## CoSeO3·H2O [#4]
r2SCAN+U results
volume: 12 Å³/atom

## RbAuBr3 [C2/m]
HSE06 results
calculated least direct gap: 1.20 eV